Calculated properties

monoclinic Ta3TeSe5 (Cm, #8) by r²SCAN+rVV10 -> crystallographic density D_x 8.59 g/cc, formation energy with respect to competing phases 26 meV per atom, cohesive energy per atom 5.39 eV atom⁻¹, electronic density of states at the Fermi level N(E_F) 0.41 per eV per atom
trigonal RbZn2Cl5 (P31m, #157) by r²SCAN -> crystallographic density D_x 2.97 g/cc, formation energy with respect to competing phases 5 meV per atom, cohesive energy per atom 2.89 eV atom⁻¹
tetragonal Y2GeN2 (P4/nmm, #129) by r²SCAN+rVV10 -> crystallographic density D_x 6.20 g/cc, formation energy with respect to competing phases 223 meV per atom, cohesive energy per atom 5.87 eV atom⁻¹, electronic density of states at the Fermi level N(E_F) 0.21 per eV per atom
Ca2CuCl5 (C2/m) by r²SCAN+rVV10 -> crystallographic density D_x 2.44 g/cc, cohesive energy per atom 4.07 eV atom⁻¹
orthorhombic KCl3 (Pbca, #61) by r²SCAN+rVV10 -> crystallographic density D_x 2.18 g/cc, formation energy with respect to competing phases 14 meV per atom, cohesive energy per atom 2.48 eV atom⁻¹
trigonal Ba3Th3Sb2As4 (P-3m1, #164) by r²SCAN+rVV10 -> crystallographic density D_x 6.83 g/cc, formation energy with respect to competing phases 16 meV per atom, cohesive energy per atom 5.10 eV atom⁻¹
hexagonal NaAuTe (P6_3/mmc, #194) by r²SCAN+rVV10 -> crystallographic density D_x 7.47 g/cc, formation energy with respect to competing phases 18 meV per atom, cohesive energy per atom 3.05 eV atom⁻¹, electronic density of states at the Fermi level N(E_F) 0.03 per eV per atom
OsBeGe (Fdd2) by r²SCAN -> crystallographic density D_x 12.31 g/cc, formation energy with respect to competing phases 13 meV per atom, cohesive energy per atom 5.42 eV atom⁻¹
monoclinic BiCl (C2/m, #12) by r²SCAN+rVV10 -> crystallographic density D_x 6.55 g/cc, formation energy with respect to competing phases 26 meV per atom, cohesive energy per atom 2.72 eV atom⁻¹
PdTl6O2 (P-31m) by HSE06 -> crystallographic density D_x 10.31 g/cc, formation energy with respect to competing phases 169 meV per atom
trigonal Cs3BaSbTe (P3m1, #156) by r²SCAN+rVV10 -> crystallographic density D_x 4.87 g/cc, cohesive energy per atom 2.74 eV atom⁻¹
tetragonal YTiSi (P4/nmm, #129) by r²SCAN -> crystallographic density D_x 4.41 g/cc, formation energy with respect to competing phases -34 meV per atom, cohesive energy per atom 5.23 eV atom⁻¹, electronic density of states at the Fermi level N(E_F) 0.40 per eV per atom